Calculated properties

Calculations on one Xe atom in reduced-density amorphous SiO₂ (bottleneck of one cell, ring = 9 Si + 9 O, d(bottleneck center–nearest atom) = 2.69 Å in the unperturbed host, guest–host d_min = 3.06 Å for Xe···O) with r2SCAN+rVV10 (remark: not checked against measurements; the glass is a bond-switching model; the top is approximate, as no saddle converged) yield a barrier to permeation (highest point of the easiest path through the glass, relative to the free gas) of 0.28 eV, a barrier to diffusion (highest point of the easiest path through the glass, relative to the lowest site) of 0.61 eV and a zero-point correction to the barrier to permeation of 0.01 eV.
With r2SCAN on r2SCAN+rVV10 geometries, we obtain for one triplet O2 molecule in amorphous phase of Al₂SiO₅ (at one cell's bottleneck, in a ring of 2 Al, 3 Si and 5 O atoms, centred 1.64 Å from the nearest atom of the undisturbed glass, closest contact O to Al 2.01 Å) (remark: not checked against measurements; a learned potential made the glass; the search can miss sites where the gas takes an electron or reacts) a barrier to permeation (highest point of the easiest path through the glass, relative to the free gas) of 2.83 eV and a barrier to diffusion (highest point of the easiest path through the glass, relative to the lowest site) of 2.06 eV.
With r2SCAN+rVV10, we obtain for one Kr atom in silicon oxycarbide (amorphous, 9 at% C, 0 at% H, model formula Si₄₂C₁₀O₆₄) (single-cell bottleneck in a ring containing 10 silicon, 1 carbon and 9 oxygen atoms, center-to-nearest-atom distance 2.31 Å in the pristine glass, closest approach 2.62 Å between Kr and O) (remark: not checked against measurements; the glass is a bond-switching model) a barrier to permeation (highest point of the easiest path through the glass, relative to the free gas) of 1.36 eV, a barrier to diffusion (highest point of the easiest path through the glass, relative to the lowest site) of 1.70 eV and a zero-point correction to the barrier to permeation of 0.02 eV.
Calculations on one N2 molecule in OSG (SiCOH) with two methyl groups per three Si atoms (modeled as Si₂₇C₁₈O₄₅H₅₄) (at the limiting aperture of a single model cell, centered 2 Å from the closest atom of the undeformed glass, with a nearest contact of 2.61 Å from diffusant N to network H) with r2SCAN on r2SCAN+rVV10 geometries (remark: not checked against measurements; the glass is a bond-switching model; the top is approximate, as no saddle converged) yield a barrier to permeation (highest point of the easiest path through the glass, relative to the free gas) of 0.21 eV and a barrier to diffusion (highest point of the easiest path through the glass, relative to the lowest site) of 0.28 eV.